First-principles data

MgCd₃SSe₃ (Cm), (010) surface plane, 10.6 Å film by r2SCAN meta-GGA => surface energy 0.38 J m-2